Formula & Space group & Case & Functional & Remark & Result & experiment \\
\hline
ceria (CeO2) & Fm-3m & Mg on Ce's site & HSE06 & r2SCAN misplaces the host's 4f levels; the host's gap may be too narrow & transition level above valence band (+1/0) 1.40 eV; transition level below conduction band (+1/0) 2.23 eV; transition level above valence band (0/-2) 1.73 eV; transition level below conduction band (0/-2) 1.90 eV & - \\
Ni_Se in free-standing monolayer InSe & - & - & r2SCAN+rVV10 & the same atoms are lower as another defect; such values missed their lab check & transition level above valence band (+1/0) -0.04 eV; transition level below conduction band (+1/0) 2.12 eV; transition level relative to the vacuum level (+1/0) -6.31 eV; transition level above valence band (0/-1) 2.05 eV; transition level below conduction band (0/-1) 0.02 eV; transition level relative to the vacuum level (0/-1) -4.22 eV & - \\
monoclinic HfO2 & P21/c & interstitial B, net spin 0 μB at charge +3 and 1 μB at charge +2, in a metastable form at charge +2 & HISS & one charge is never the lowest (negative U); this method missed its lab check & transition level above valence band (+3/+2) 5.74 eV; transition level below conduction band (+3/+2) 0.83 eV & - \\
silicon-I & - & substitutional Au atom (Au_Si), total magnetization (μB): 1 for q = 0, 0 for q = -1 & HSE06 & the spin is unsure & transition level above valence band (0/-1) 0.61 eV; transition level below conduction band (0/-1) 0.53 eV & Si (Fd-3m): defect level above the valence band 615 meV (for Au, acceptor, approximate, DLTS), defect level below the conduction band 0.54 eV (for Au, acceptor, Au0/Au-) \\
molybdenite (molybdenum disulfide) & No. 194 & Bi at the Mo position (Bi_Mo) & G0W0@r2SCAN + r2SCAN+rVV10 relaxation energies & spin-orbit coupling matters here, and is left out; a charge may not be stable; not converged with the cell's size; not checked against measurements & transition level above valence band (-1/-2) 1.15 eV & - \\
boron adatom on a free-standing trigonal-prismatic (2H) WS2 monolayer & - & - & HSE06 & such values missed their lab check & transition level above valence band (+2/+1) -0.38 eV; transition level below conduction band (+2/+1) 2.74 eV; transition level relative to the vacuum level (+2/+1) -6.50 eV & - \\
Ir substitutional at the Mo site of freestanding single-layer 2H-MoSe2 & - & - & r2SCAN+rVV10 + SOC & such values missed their lab check & transition level above valence band (+2/+1) -0.42 eV; transition level below conduction band (+2/+1) 1.88 eV; transition level relative to the vacuum level (+2/+1) -5.90 eV; transition level above valence band (+1/0) 0.48 eV; transition level below conduction band (+1/0) 0.99 eV; transition level relative to the vacuum level (+1/0) -5.00 eV & - \\
cubic boron arsenide & - & Si at the B position (Si_B) & DD-RSH-CAM + a hydrogenic model with r2SCAN's band mass & this method missed its lab check & transition level above valence band (+1/0) 1.75 eV; transition level below conduction band (+1/0) 0.05 eV & - \\
substrate-free 1L 2H-WSe2 containing an intralayer C interstitial & - & - & r2SCAN+rVV10 + SOC & the same atoms are lower as another defect; such values missed their lab check & transition level above valence band (+1/0) -0.40 eV; transition level below conduction band (+1/0) 1.81 eV; transition level relative to the vacuum level (+1/0) -5.49 eV & - \\
zinc-blende indium antimonide & No. 216 & Ta at the In position (Ta_In) & DD-RSH-CAM & an unsure finite-size correction; spin-orbit coupling matters here, and is left out; less sure for a partly filled d or f shell; this method missed its lab check & transition level above valence band (+1/0) 0.12 eV; transition level below conduction band (+1/0) 0.32 eV & - \\
InGaZnO4 (IGZO) & No. 10 & Os at the Ga position (Os_Ga), ordered-cation model, N↑ − N↓ equivalent to 2 μB at q = +3 and 1 μB at q = +2 & r2SCAN & this method missed its lab check & transition level above valence band (+3/+2) 0.39 eV; transition level below conduction band (+3/+2) 1.41 eV & - \\
wurtzite ZnO & P63mc & Zr on Zn's site & r2SCAN with HSE06 band edges + a hydrogenic model with r2SCAN's band mass & less sure for a partly filled d or f shell; the host's gap may be too narrow & transition level above valence band (+2/+1) 2.41 eV; transition level below conduction band (+2/+1) 0.13 eV; transition level above valence band (+1/0) 2.51 eV; transition level below conduction band (+1/0) 0.03 eV & - \\